Formula	Symmetry	Functional	Calculated minimum direct band gap [eV]
Cu3PSSe3	Cm	LDA+U	0.440